Crystal	Case	Method	Remark	Result
a-InGaZnO4 model prepared by cooling at 270 K/ps	O atom (bonded to 2 In and 2 Zn; 3.89 Å from the defect) at two interstitial H from a split H2 (charge 0; as one H on metal and a hydroxyl; the metals nearest to either H are Zn at 1.7 Å, In at 2.1 Å, Zn at 2.5 Å, Zn at 2.5 Å and In at 2.7 Å)	r²SCAN	not checked against measurements; a learned potential made the glass; with the core hole its sign may differ	initial-state O 1s core-level binding energy shift relative to the O average in the defect-free film -0.29 eV; defect-induced initial-state shift in the O 1s binding energy of the same atom 0.20 eV
baddeleyite-type HfO2	silicon-on-hafnium substitution adjacent to a tungsten-on-hafnium substitution (Si_Hf–W_Hf), spin-polarized, total moment 1 μB at charge state -1 and 2 μB at charge state -2, not the lowest-energy structure but a metastable one at charge state -2	DD-r²SCAN	may be a broken-symmetry spin state; the host also self-traps holes; such values missed their lab check	Eem^vert (h⁺ capture, initial q = -2) 4.44 eV
surface reaction SiH3Cl* → SiH3* + Cl* on silicon-terminated NbSi2(10-12) precovered with 7.8 CH3/nm²	cell cross-section 1.53 nm^2	RPBE//rev-vdW-DF2	the surface itself rearranges; the layer rearranges into a higher form than its reference, and a lower one may exist; the barrier may be too high, as the path starts above the reactants' lowest state; may include a further rebuilding of the surface; the barrier may be too low, as DFT didn't follow the whole path; the reactant is unbound in this method, so this means little	reaction barrier measured from the adsorbed reactant 1.01 eV
indium-doped ZrO2 in the polar Pca2_1 phase, In on 6.25% of cation sites with compensating V_O on 1.56% of O sites	(111) thin film, in-plane biaxial strain +2%, one Zr30In2O63 quasirandom supercell, homogeneous ferroelectric switching with the path passing through the tetragonal polymorph	HSE06 on r²SCAN+rVV10 geometries	-	calculated VBM–CBM gap (at the transition state) 5.0 eV